Formula; Symmetry; Case; Theory; Remark; Result
fergusonite LuNbO4; C2/c; +2% biaxial strain in the (001) plane, other dimensions held; PBEsol0+SOC; -; frequency of the lowest Γ-point optical mode (negative values denote imaginary frequencies) 105.6 cm^-1
CuAg2Sn; I4/mmm, tetragonal; -; r²SCAN; -; frequency of the lowest Γ-point optical mode (negative values denote imaginary frequencies) 78.67 cm^-1
AuGaSSe; I212121; -; SevenNet-0 (machine-learned potential); doubtful: it relaxed to a cell whose proportions differ from the given one's by over 8%; frequency of the lowest Γ-point optical mode (negative values denote imaginary frequencies) 31.30 cm^-1
LiAlSe2; I4/mcm; -; PBEsol; -; "frequency of the lowest Γ-point optical mode (negative values denote imaginary frequencies) -108.0 cm^-1; direction-averaged optical dielectric constant 6.855; long-wavelength index of refraction (isotropic average) 2.618; birefringence n∥ − n⊥ relative to the optic axis 0.196"
wolframite-type indium vanadate; P2/c, monoclinic; -1.5% (001) biaxial strain; r²SCAN; -; "frequency of the lowest Γ-point optical mode (negative values denote imaginary frequencies) 86.22 cm^-1; direction-averaged optical dielectric constant 6.179; long-wavelength index of refraction (isotropic average) 2.486"
Zn6SnO8; Fm-3m, cubic; -; r²SCAN; -; "frequency of the lowest Γ-point optical mode (negative values denote imaginary frequencies) 60.93 cm^-1; direction-averaged optical dielectric constant 4.403; long-wavelength index of refraction (isotropic average) 2.098; birefringence n∥ − n⊥ relative to the optic axis 0.000"
MgAgI3; R-3, rhombohedral; -; r²SCAN; -; "frequency of the lowest Γ-point optical mode (negative values denote imaginary frequencies) 25.70 cm^-1; direction-averaged optical dielectric constant 4.201; long-wavelength index of refraction (isotropic average) 2.050; birefringence n∥ − n⊥ relative to the optic axis -0.230"
ordered Mg0.25Cd0.25Zn0.5S; I-42m, tetragonal; -0.75% uniaxial deformation along [110]; r²SCAN; -; "frequency of the lowest Γ-point optical mode (negative values denote imaginary frequencies) 76.13 cm^-1; direction-averaged optical dielectric constant 4.976; long-wavelength index of refraction (isotropic average) 2.231"
YScGe2; Amm2, orthorhombic; -; HSE06; -; frequency of the lowest Γ-point optical mode (negative values denote imaginary frequencies) 114.2 cm^-1
Rb2CaMgBi2; P-4m2, tetragonal; -; PBEsol; -; frequency of the lowest Γ-point optical mode (negative values denote imaginary frequencies) 51.25 cm^-1
Sr2Mg3O5; Immm, orthorhombic; +1.6% uniaxial deformation along [001]; r²SCAN; -; "frequency of the lowest Γ-point optical mode (negative values denote imaginary frequencies) -87.99 cm^-1; direction-averaged optical dielectric constant 3.438; long-wavelength index of refraction (isotropic average) 1.854"
Ta2Se; P4/nmm, tetragonal; +2.4% uniaxial deformation along [100]; rVV10; -; frequency of the lowest Γ-point optical mode (negative values denote imaginary frequencies) 44.18 cm^-1
CaAg4P2; Cmmm, orthorhombic; pressurized to 5 GPa; HSE06; -; frequency of the lowest Γ-point optical mode (negative values denote imaginary frequencies) 77.39 cm^-1
AlB2-type ZrB2; P6/mmm; -0.8% uniaxial strain along [1-100]; HSE06; -; frequency of the lowest Γ-point optical mode (negative values denote imaginary frequencies) 468.2 cm^-1
MoFe3Si2; P4/mmm, tetragonal; -0.8% uniaxial deformation along [001]; HISS; -; frequency of the lowest Γ-point optical mode (negative values denote imaginary frequencies) 145.9 cm^-1
SrMg2H6; P4/mmm; at 8 GPa; HSE06; -; frequency of the lowest Γ-point optical mode (negative values denote imaginary frequencies) 135.0 cm^-1
Mg2ScSn; P4/mmm, tetragonal; pressurized to 4 GPa; PET-OMAD-S (machine-learned potential); -; frequency of the lowest Γ-point optical mode (negative values denote imaginary frequencies) 158.2 cm^-1
Ti2MoSn; P4/mmm, tetragonal; -; HSE06; -; frequency of the lowest Γ-point optical mode (negative values denote imaginary frequencies) 145.2 cm^-1
ordered Mg0.5Cd0.25Zn0.25O; I-42m, tetragonal; +0.8% (001) biaxial strain; PBEsol; -; "frequency of the lowest Γ-point optical mode (negative values denote imaginary frequencies) 122.9 cm^-1; direction-averaged optical dielectric constant 4.208; long-wavelength index of refraction (isotropic average) 2.051"
LiSrAs; P63/mmc; -; SOGGA11; -; "frequency of the lowest Γ-point optical mode (negative values denote imaginary frequencies) -176.4 cm^-1; photon energy at which the absorption coefficient reaches 10 μm⁻¹ 2.368 eV; R at 589 nm 33.69 %; refractive index at 589 nm 3.752; optical extinction coefficient at a wavelength of 589 nm 0.222; refractive index at 193 nm 1.193"
B20 nickel monosilicide; -; +2.4% [001] uniaxial strain, lateral dimensions fixed; PET-MAD-S 1.6 (machine-learned potential); -; frequency of the lowest Γ-point optical mode (negative values denote imaginary frequencies) 87.93 cm^-1
In6GaPAs6; R3m; -; PET-OMAD-S (machine-learned potential); -; frequency of the lowest Γ-point optical mode (negative values denote imaginary frequencies) 24.40 cm^-1
SrN6; Fddd, orthorhombic; pressurized to 2.5 GPa; PET-MAD-S 1.6 (machine-learned potential); -; frequency of the lowest Γ-point optical mode (negative values denote imaginary frequencies) 27.64 cm^-1
La3As2S; Immm; -; SevenNet-0 (machine-learned potential); -; frequency of the lowest Γ-point optical mode (negative values denote imaginary frequencies) 66.44 cm^-1
V6N; P-31m, trigonal; cell parameters taken from Mn6N; HSE06; -; frequency of the lowest Γ-point optical mode (negative values denote imaginary frequencies) -265.4 cm^-1
ordered Si0.1Ge0.9; I-4m2, tetragonal; +1.6% uniaxial deformation along [110]; LDA; -; frequency of the lowest Γ-point optical mode (negative values denote imaginary frequencies) 64.96 cm^-1
BeZn3O4; I-42m, tetragonal; -; r²SCAN; -; frequency of the lowest Γ-point optical mode (negative values denote imaginary frequencies) 144.8 cm^-1
ordered In0.5Ga0.5P0.25As0.75; R3m, rhombohedral; -; optPBE-vdW; -; frequency of the lowest Γ-point optical mode (negative values denote imaginary frequencies) 37.90 cm^-1
PbCd2ZnSe4; Pm, monoclinic; -2.4% (001) biaxial strain; r²SCAN; -; frequency of the lowest Γ-point optical mode (negative values denote imaginary frequencies) 20.64 cm^-1
Nb2TiSiC4; P3m1, trigonal; -; HSE06; -; frequency of the lowest Γ-point optical mode (negative values denote imaginary frequencies) 85.12 cm^-1
MgY3N; Pm-3m, cubic; -; WC; -; frequency of the lowest Γ-point optical mode (negative values denote imaginary frequencies) 122.4 cm^-1
PtAg3; Pm-3m, cubic; -; HSEsol; -; frequency of the lowest Γ-point optical mode (negative values denote imaginary frequencies) 118.0 cm^-1